Si(100)-2×1 saturated with coadsorbed NH2 and H (one pair per dimer, all NH2 on one side of the row), reaction N-H* + AlMe2(OiPr) → N-AlMe(OiPr)* + CH4 (first ligand exchange), 1.18 nm² cell / HSE06-D3(BJ)//r2SCAN+rVV10 (remark: not checked against measurements) / reactant adsorption energy (negative if bound): -1.65 eV / E(separated products) − E(separated reactants): -1.41 eV / reaction energy from separated reactants to separated products at the most favorable site found: -2.25 eV / pre-desorption reaction energy E_rxn (vs. separated reactants): -1.64 eV / desorption energy of the gas-phase product: 0.22 eV
reaction RuH2(PF3)* → RuH(PF3)* + H* on CsCl-type RuSi(110) / non-spin-polarized r2SCAN+rVV10//rev-vdW-DF2 (remark: the same calculation in rev-vdW-DF2 missed its lab check; these minima needn't be the lowest) / intrinsic forward barrier from the minimum immediately before the transition state: -0.009 eV / barrier of the reverse reaction from the nearest minimum on the product side of the transition state: 0.284 eV
amorphous SiO2 with 4.1 OH/nm², reaction O-H* + TiI4 → O-TiI3* + HI, 1.45 nm² cell / r2SCAN+rVV10 (remark: not checked against measurements; one patch of a glass that a learned potential made; the slab has a lower form) / reaction energy to the adsorbed products, relative to the separated reactants: -0.73 eV / ΔE, separated reactants → separated products: -0.48 eV / desorption energy of the gaseous by-product: 0.24 eV
clean Al(100) surface after uptake of 12.6 F atoms/nm², removal of one surface atom as Al(g), 1.27 nm² cell / RPBE//r2SCAN+rVV10 (remark: not checked against measurements; a rebuilt layer, which a real surface needn't reach; an upper bound) / removal energy at the easiest site found, with any ligands taken from the surface: 3.53 eV
polar orthorhombic (Pca21) Hf0.75Zr0.25O2, stress-free, one quasi-random Hf24Zr8O64 cell, uniform polarization reversal with the polar and spacer layers swapping roles / r2SCAN+rVV10 (remark: another path to the same state is lower) / volume per cation at the transition state: 35.45 Å^3 / calculated band-gap energy (at the transition state): 5.28 eV
amorphous multicomponent oxide with In, Ga and Zn cations in a mole ratio of 1:3:6, In atom (bonded to 5 O; 3.73 Å from the defect) at an O vacancy holding one H (charge -1; as H on metal; the missing O was bonded to 2 Ga and 2 Zn; nearest metals Ga at 1.3 Å, Zn at 1.8 Å, Zn at 2.0 Å, Zn at 3.1 Å and Ga at 3.6 Å) / HSE06 on r2SCAN geometries (remark: such values missed their lab check, which had only other elements; a learned potential made the glass; metals trap two of the electrons, and in HSE06 such forms are almost never as stable as charge +1; includes a lasting rearrangement of the glass) / ¹¹⁵In nuclear quadrupole coupling constant (C_Q): 264 MHz
cubic AsGa (space group F-43m), Zn_i at the 90° Ga-core Shockley partial, Burgers vector 1/6⟨112⟩, line along ⟨110⟩, glide plane (111), core structure: glide set, with the double-period reconstruction, one defect per 16.0 Å of line / HSE06 on r2SCAN geometries (remark: not checked against measurements) / equilibrium charge state q at the dislocation core for E_F = E_VBM + E_g/2: 2 e / thermodynamically stable defect charge state in bulk, midgap Fermi level: 2 e / Fermi level above the bulk VBM at which the defect in the bulk changes between charge states +2 and 0: 0.78 eV
amorphous InGaZnO4 (cooled at 3 K/ps), Ga atom (bonded to 5 O; 3.95 Å from the defect) at an O vacancy (charge +2; the missing O was bonded to 1 In, 1 Ga and 1 Zn; nearest metals Zn at 2.3 Å, Zn at 2.8 Å, Ga at 3.0 Å, Ga at 3.0 Å and In at 3.2 Å) / r2SCAN (remark: not checked against measurements; a learned potential made the glass; without the cell's charged background, about 0.2 eV higher per unit of positive charge; with the core hole its sign may differ) / Ga 1s BE shift (initial state only) vs. mean Ga BE of the defect-free film: 0.05 eV / ΔE_B(Ga 1s, initial state) with respect to the same site in the defect-free cell: -0.03 eV
CH* → C* + H* on Co(0001) / harmonic transition-state theory on rev-vdW-DF2 (remark: this method missed its lab check on barriers) / decadic logarithm of the forward rate coefficient in s⁻¹ at 200 °C: 3.3 / decadic logarithm of the forward rate coefficient in s⁻¹ at 300 °C: 5.1 / decadic logarithm of the forward rate coefficient in s⁻¹ at 400 °C: 6.3 / base-10 logarithm of the per-site reverse rate constant in s⁻¹ at 300 °C and unit coverages: 7.0
lone Ru adatom on the Mg-alloyed Cu(100) surface, with Mg in 25% of top-layer sites / transition-state theory on RPBE with r2SCAN+rVV10's prefactor (remark: not checked against measurements; the adatom is metastable, as it's lower once it enters or rearranges the surface; the added element's arrangement is assumed; the prefactor is assumed, and may be tenfold off; only a scale, as the barrier is under 3 kT) / exchange rate per path with a surface atom at 25 °C: 1e+12 s⁻¹ / exchange rate per path with a surface atom at 100 °C: 1.4e+12 s⁻¹ / exchange rate per path with a surface atom at 250 °C: 2e+12 s⁻¹ / exchange rate per path with a surface atom at 400 °C: 2.4e+12 s⁻¹
N at the (10-11)[1-210] symmetric tilt grain boundary in hcp Ru, interstitial, 7.6 solute atoms per nm² / r2SCAN / shortest N-Ru contact: 1.93 angstrom / Q_Bader of solute N: -1.03 e / expansion normal to the boundary relative to the clean boundary: 0.44 angstrom
amorphous multicomponent oxide with In, Ga and Zn cations in a mole ratio of 1:1:4, Zn atom (bonded to 5 O; 3.75 Å from the defect) at interstitial H (charge -1; as a hydroxyl; nearest metals Zn at 2.4 Å, Zn at 2.5 Å, Ga at 2.5 Å, Ga at 2.8 Å and In at 3.2 Å) / r2SCAN (remark: not checked against measurements; a learned potential made the glass; it may ionize in a larger cell; metals trap two of the electrons, and in HSE06 such forms are almost never as stable as charge +1; includes a lasting rearrangement of the glass; without the cell's charged background, about 0.2 eV higher per unit of positive charge; with the core hole its sign may differ) / Zn 1s BE shift (initial state only) vs. mean Zn BE of the defect-free film: -0.34 eV / ΔE_B(Zn 1s, initial state) with respect to the same site in the defect-free cell: 0.24 eV
t-HfO2:Mn (P42/nmc) with 6.25% Mn on the cation sublattice and 3.12% charge-compensating V_O on the O sublattice, stress-free, one quasi-random Hf30Mn2O62 cell / LDA (remark: not checked against measurements; the tetragonal cell is distorted, and is tetragonal only on average) / calculated band-gap energy (counting any defect levels): 1.62 eV
RuCpEt(CO)2 adsorbed on hydroxylated monoclinic HfO2(-111), with 2.3 terminal OH and 2.3 bridging OH per nm², coverage 0.76 per nm², intact / rev-vdW-DF2//r2SCAN+rVV10 (remark: not checked against measurements) / electronic adsorption energy ΔE_ads, exothermic negative: -0.94 eV
amorphous In-Zn oxide (In:Zn = 1:1), O atom (bonded to 3 In and 2 Zn at 2.16 to 2.40 Å), defect-free, quenched sample 4 / r2SCAN (remark: such values missed their lab check; a learned potential made the glass; the sign means little, as η is near 1) / ¹⁷O NMR quadrupolar coupling parameter C_Q: -1.72 MHz / η (EFG): 0.90
zinc-blende GaP (space group F-43m), interstitial C / r2SCAN with HSE06 band edges (remark: a lower state may be missing; such peaks were too low in GaN) / vertical emission energy for radiative electron capture by the +1 state: 0.53 eV
self-standing TiO2(001) film of 6 cationic layers derived from the bulk brookite structure, indexed on a 9.2 × 5.4 × 5.1 Å cell, with 5 HF taken up on each face per 50 Å² cell / r2SCAN on r2SCAN+rVV10 geometries (remark: not checked against measurements; these methods wrongly put other TiO2 phases below rutile) / ΔE vs. bulk rutile (P42/mnm) + free HF at 0 K: -329.3 meV per cation / energy of the parent bulk crystal relative to bulk rutile (P42/mnm): -28.7 meV per cation
polar Pca2₁ ZrO2 containing Al on 6.25% of cation sites together with compensating O-site vacancies on 1.56% of O sites, clamped to the polar phase's (111) plane at -1% biaxial strain, in its own lowest orientation, one quasi-random Zr30Al2O63 cell / PBEsol (remark: not checked against measurements; the polar phase is strongly distorted; the best-oriented polar phase is strongly distorted) / energy referenced to the polar Pca21 film: 0.0 meV per formula unit
a free-standing (011) film of 8 cation layers cut from monoclinic (P21/c) Hf0.5Zr0.5O2, Hf and Zr in alternate planes, with 4 H2O taken up on each face per 38 Å² cell / r2SCAN+rVV10 (remark: not checked against measurements; some molecules are loosely bound and turn easily; sensitive to the arrangement of H) / Δd_1,2/d_bulk (cation layers counted from the higher-vacuum-level face): 2.9 % / Δd_2,3/d_bulk (cation layers counted from the higher-vacuum-level face): -0.8 % / Δd_3,4/d_bulk (cation layers counted from the higher-vacuum-level face): 1.7 % / Δd_4,5/d_bulk (cation layers counted from the higher-vacuum-level face): -0.4 % / Δd_5,6/d_bulk (cation layers counted from the higher-vacuum-level face): 1.8 % / Δd_6,7/d_bulk (cation layers counted from the higher-vacuum-level face): -0.9 %
gas-phase dissociation HfF2(NMe2)2 → HfF2(NMe2) + NMe2 / r2SCAN-D4//ωB97X-D3(BJ) (remark: not checked against measurements) / ΔE_diss(0 K): 3.78 eV
gas-phase dissociative ionization e⁻ + GeCpMe3 → GeCpMe2 + CH3⁺ + 2 e⁻ / r2SCAN-D4//ωB97X-D3(BJ) (remark: not checked against measurements) / thermochemical reaction threshold ΔE(0 K): 13.26 eV
perovskite SrTiO3 with 4 Sr replaced by Ca in a supercell of 8 formula units, one quasi-random cell, (001) film at +2% biaxial strain, space group Pm, pseudocubic axes a ≤ b / LDA (remark: not checked against measurements; the perovskite cell's tilts and polarity may come from its cation order; for one orientation of the dopants; omits the quantum motion that keeps real SrTiO3 non-polar; includes local shifts around the defects) / average polar shift of Ti in the a direction: 0.167 angstrom / average polar displacement of Ti along b: 0.089 angstrom / mean Ti polar displacement along the c axis: 0.000 angstrom
hexagonal Pd2Si (space group P-62m), (10-10) surface, outer planes as cut: Si/Pd/Pd/Si at depths of 0.0/0.3/1.5/1.9 Å / RPBE//rev-vdW-DF2 (remark: not checked against measurements) / surface energy γ (at mid-range chemical potentials): 1.67 J/m2
amorphous multicomponent oxide with In, Ga and Zn cations in a mole ratio of 2:1:1, O atom (bonded to 2 In and 1 Ga at 1.87 to 2.21 Å), defect-free, quenched sample 7 / r2SCAN (remark: such values missed their lab check; a learned potential made the glass) / ¹⁷O NMR quadrupolar coupling parameter C_Q: 6.00 MHz / η (EFG): 0.36